Within DFT-r2SCAN, a Ga atom (bonded to 4 O; to 5 O without the defect; 3.67 Å from the defect) at an O vacancy holding two H (charge +2; as one H on metal and a hydroxyl; the missing O was bonded to 4 Ga; nearest metals Ga at 1.8 Å, Ga at 2.0 Å, Ga at 2.2 Å, Ga at 2.2 Å and Ga at 3.3 Å) in amorphous oxide of In and Ga in the atomic ratio 1:2 (remark: not checked against measurements; a learned potential made the glass; without the cell's charged background, about 0.2 eV higher per unit of positive charge; with the core hole its sign may differ) is found to have a Ga 1s binding energy shift without final-state effects, relative to the Ga average in the defect-free film of 0.54 eV and a Ga 1s BE shift (initial state only, same atom, defective minus pristine) of 0.38 eV.
Within DFT-r2SCAN, a Ga atom (bonded to 4 O; 2.99 Å from the defect) at interstitial H (charge +1; as a hydroxyl; nearest metals Zn at 2.5 Å, Zn at 2.5 Å, In at 2.7 Å, Ga at 3.0 Å and Ga at 3.0 Å) in a-InGaZnO₄ model prepared by cooling at 270 K/ps (remark: not checked against measurements; a learned potential made the glass; without the cell's charged background, about 0.2 eV higher per unit of positive charge; with the core hole its sign may differ) is found to have a Ga 1s binding energy shift without final-state effects, relative to the Ga average in the defect-free film of -0.01 eV and a Ga 1s BE shift (initial state only, same atom, defective minus pristine) of 0.13 eV.
A Ga atom (bonded to 5 O; 3.80 Å from the defect) at an O vacancy (charge +2; the missing O was bonded to 1 In, 1 Ga and 2 Zn; nearest metals Zn at 2.6 Å, Zn at 2.9 Å, Ga at 3.1 Å, In at 3.1 Å and In at 3.4 Å) in amorphous In-Ga-Zn oxide (In:Ga:Zn = 3:1:2) was studied in DFT-r2SCAN (remark: not checked against measurements; a learned potential made the glass; includes a lasting rearrangement of the glass; without the cell's charged background, about 0.2 eV higher per unit of positive charge; with the core hole its sign may differ), where its Ga 1s binding energy shift without final-state effects, relative to the Ga average in the defect-free film equals -0.08 eV and its Ga 1s BE shift (initial state only, same atom, defective minus pristine) equals -0.27 eV.
A Ga atom (bonded to 5 O; 3.64 Å from the defect) at an O vacancy holding one H (charge -1; as H on metal; the missing O was bonded to 3 Ga; nearest metals Ga at 1.8 Å, Ga at 2.2 Å, Ga at 2.4 Å, Ga at 2.8 Å and Zn at 3.2 Å) in In-Ga-Zn oxide (amorphous, 1:4:1 metal atomic ratio) was studied in DFT-r2SCAN (remark: not checked against measurements; a learned potential made the glass; it may ionize in a larger cell; metals trap two of the electrons, and in HSE06 such forms are almost never as stable as charge +1; without the cell's charged background, about 0.2 eV higher per unit of positive charge; with the core hole its sign may differ), where its Ga 1s binding energy shift without final-state effects, relative to the Ga average in the defect-free film equals -0.21 eV and its Ga 1s BE shift (initial state only, same atom, defective minus pristine) equals -0.30 eV.
Within DFT-r2SCAN, a Ga atom (neighbours O at 1.82, 1.84, 1.86 and 1.91 Å; nearest metal Ga at 2.97 Å; 2.85 Å from the defect) at an O vacancy (charge +2; the missing O was bonded to 3 Ga; nearest metals Ga at 2.6 Å, Ga at 2.8 Å, Ga at 2.8 Å, Ga at 3.0 Å and Ga at 3.2 Å) in Ga₂O₃ with an amorphous structure (remark: not checked against measurements; a learned potential made the glass; without the cell's charged background, about 0.2 eV higher per unit of positive charge; with the core hole its sign may differ) is found to have a Ga 1s binding energy shift without final-state effects, relative to the Ga average in the defect-free film of 0.60 eV and a Ga 1s BE shift (initial state only, same atom, defective minus pristine) of 0.47 eV.
A Ga atom (bonded to 4 O; 2.98 Å from the defect) at interstitial H (charge +1; as a hydroxyl; nearest metals Ga at 2.4 Å, In at 2.7 Å, Ga at 3.0 Å, Ga at 3.0 Å and In at 3.1 Å) in amorphous oxide of In and Ga in the atomic ratio 1:1 was studied in DFT-r2SCAN (remark: not checked against measurements; a learned potential made the glass; without the cell's charged background, about 0.2 eV higher per unit of positive charge; with the core hole its sign may differ), where its Ga 1s binding energy shift without final-state effects, relative to the Ga average in the defect-free film equals 0.27 eV and its Ga 1s BE shift (initial state only, same atom, defective minus pristine) equals 0.03 eV.
Within DFT-r2SCAN, a Ga atom (bonded to 4 O; 3.47 Å from the defect) at an O vacancy (charge 0; the missing O was bonded to 2 In and 2 Zn; nearest metals Zn at 1.7 Å, In at 1.7 Å, In at 2.3 Å, Zn at 3.0 Å and Ga at 3.5 Å) in In-Ga-Zn oxide (amorphous, 1:1:2 metal atomic ratio) (remark: not checked against measurements; a learned potential made the glass; the structure isn't a minimum in HSE06; with the core hole its sign may differ) is found to have a Ga 1s binding energy shift without final-state effects, relative to the Ga average in the defect-free film of 0.17 eV and a Ga 1s BE shift (initial state only, same atom, defective minus pristine) of 0.05 eV.
Within DFT-r2SCAN, a Ga atom (bonded to 5 O; 3.51 Å from the defect) at an O vacancy holding one H (charge -1; as H on metal; the missing O was bonded to 1 Ga and 2 Zn; nearest metals In at 1.6 Å, In at 1.8 Å, Zn at 1.9 Å, Zn at 3.5 Å and In at 3.6 Å) in In-Ga-Zn oxide (amorphous, 5:1:3 metal atomic ratio) (remark: not checked against measurements; a learned potential made the glass; it may ionize in a larger cell; metals trap two of the electrons, and in HSE06 such forms are almost never as stable as charge +1; without the cell's charged background, about 0.2 eV higher per unit of positive charge; with the core hole its sign may differ) is found to have a Ga 1s binding energy shift without final-state effects, relative to the Ga average in the defect-free film of 0.11 eV and a Ga 1s BE shift (initial state only, same atom, defective minus pristine) of -0.10 eV.
A Ga atom (bonded to 4 O; 2.80 Å from the defect) at interstitial H (charge -1; as a hydroxyl; nearest metals Ga at 2.4 Å, Ga at 2.5 Å, In at 2.7 Å, Ga at 2.8 Å and In at 3.0 Å) in amorphous In-Ga oxide (In:Ga = 3:1) was studied in DFT-r2SCAN (remark: not checked against measurements; a learned potential made the glass; it may ionize in a larger cell; metals trap two of the electrons, and in HSE06 such forms are almost never as stable as charge +1; includes a lasting rearrangement of the glass; without the cell's charged background, about 0.2 eV higher per unit of positive charge; with the core hole its sign may differ), where its Ga 1s binding energy shift without final-state effects, relative to the Ga average in the defect-free film equals -0.25 eV and its Ga 1s BE shift (initial state only, same atom, defective minus pristine) equals -0.30 eV.
Within DFT-r2SCAN, a Ga atom (neighbours O at 1.80, 1.85 and 1.90 Å; H at 1.58 Å; nearest metal Ga at 3.08 Å; 1.58 Å from the defect) at an O vacancy holding one H (charge +1; as H on metal; the missing O was bonded to 3 Ga; nearest metals Ga at 1.8 Å, Ga at 2.0 Å, Ga at 2.0 Å, Zn at 3.2 Å and Ga at 3.4 Å) in amorphous oxide of Ga and Zn in the atomic ratio 5:1 (remark: not checked against measurements; a learned potential made the glass; includes a lasting rearrangement of the glass; without the cell's charged background, about 0.2 eV higher per unit of positive charge; with the core hole its sign may differ) is found to have a Ga 1s binding energy shift without final-state effects, relative to the Ga average in the defect-free film of 0.08 eV and a Ga 1s BE shift (initial state only, same atom, defective minus pristine) of 0.10 eV.
A Ga atom (bonded to 4 O; 3.68 Å from the defect) at an O vacancy holding one H (charge +1; as H on metal; the missing O was bonded to 3 In and 1 Ga; nearest metals In at 1.9 Å, In at 2.5 Å, In at 2.6 Å, Ga at 2.7 Å and Zn at 3.0 Å) in In-Ga-Zn oxide (amorphous, 1:2:1 metal atomic ratio) was studied in DFT-r2SCAN (remark: not checked against measurements; a learned potential made the glass; includes a lasting rearrangement of the glass; without the cell's charged background, about 0.2 eV higher per unit of positive charge; with the core hole its sign may differ), where its Ga 1s binding energy shift without final-state effects, relative to the Ga average in the defect-free film equals 0.02 eV and its Ga 1s BE shift (initial state only, same atom, defective minus pristine) equals 0.04 eV.
Within DFT-r2SCAN, a Ga atom (bonded to 4 O; 3.66 Å from the defect) at an O vacancy holding two H (charge +2; as one H on metal and a hydroxyl; the missing O was bonded to 2 In, 1 Ga and 1 Zn; nearest metals In at 1.6 Å, Ga at 2.4 Å, In at 2.5 Å, Zn at 2.8 Å and In at 3.7 Å) in amorphous In-Ga-Zn oxide (In:Ga:Zn = 4:1:1) (remark: not checked against measurements; a learned potential made the glass; without the cell's charged background, about 0.2 eV higher per unit of positive charge; with the core hole its sign may differ) is found to have a Ga 1s binding energy shift without final-state effects, relative to the Ga average in the defect-free film of -0.50 eV and a Ga 1s BE shift (initial state only, same atom, defective minus pristine) of -0.38 eV.
A Ga atom (bonded to 4 O; 3.63 Å from the defect) at an O vacancy (charge +2; the missing O was bonded to 3 In; nearest metals In at 2.2 Å, In at 2.9 Å, In at 3.0 Å, Zn at 3.1 Å and Ga at 3.6 Å) in In-Ga-Zn oxide (amorphous, 2:1:2 metal atomic ratio) was studied in DFT-r2SCAN (remark: not checked against measurements; a learned potential made the glass; without the cell's charged background, about 0.2 eV higher per unit of positive charge; with the core hole its sign may differ), where its Ga 1s binding energy shift without final-state effects, relative to the Ga average in the defect-free film equals 0.23 eV and its Ga 1s BE shift (initial state only, same atom, defective minus pristine) equals 0.12 eV.
A Ga atom (bonded to 4 O; 3.57 Å from the defect) at interstitial H (charge +1; as a hydroxyl; nearest metals Ga at 2.3 Å, Zn at 2.5 Å, Zn at 2.9 Å, In at 3.0 Å and In at 3.1 Å) in amorphous In-Ga-Zn oxide (In:Ga:Zn = 2:2:1) was studied in DFT-r2SCAN (remark: not checked against measurements; a learned potential made the glass; without the cell's charged background, about 0.2 eV higher per unit of positive charge; with the core hole its sign may differ), where its Ga 1s binding energy shift without final-state effects, relative to the Ga average in the defect-free film equals -0.31 eV and its Ga 1s BE shift (initial state only, same atom, defective minus pristine) equals 0.07 eV.
A Ga atom (bonded to 6 O; to 5 O without the defect; 3.82 Å from the defect) at an O vacancy holding one H (charge -1; as H on metal; the missing O was bonded to 2 Ga and 1 Zn; nearest metals Ga at 1.4 Å, Zn at 1.5 Å, Ga at 2.1 Å, Zn at 3.1 Å and Ga at 3.3 Å) in amorphous oxide of Ga and Zn in the atomic ratio 2:1 was studied in DFT-r2SCAN (remark: not checked against measurements; a learned potential made the glass; metals trap two of the electrons, and in HSE06 such forms are almost never as stable as charge +1; without the cell's charged background, about 0.2 eV higher per unit of positive charge; with the core hole its sign may differ), where its Ga 1s binding energy shift without final-state effects, relative to the Ga average in the defect-free film equals -0.28 eV and its Ga 1s BE shift (initial state only, same atom, defective minus pristine) equals -0.19 eV.
Within DFT-r2SCAN, a Ga atom (bonded to 5 O; 2.45 Å from the defect) at interstitial H (charge -1; as a hydroxyl; nearest metals Ga at 2.4 Å, Zn at 2.5 Å, Zn at 2.5 Å, In at 2.5 Å and Zn at 2.6 Å) in In-Ga-Zn oxide (amorphous, 2:1:3 metal atomic ratio) (remark: not checked against measurements; a learned potential made the glass; it may ionize in a larger cell; metals trap two of the electrons, and in HSE06 such forms are almost never as stable as charge +1; includes a lasting rearrangement of the glass; without the cell's charged background, about 0.2 eV higher per unit of positive charge; with the core hole its sign may differ) is found to have a Ga 1s binding energy shift without final-state effects, relative to the Ga average in the defect-free film of 0.13 eV and a Ga 1s BE shift (initial state only, same atom, defective minus pristine) of 0.22 eV.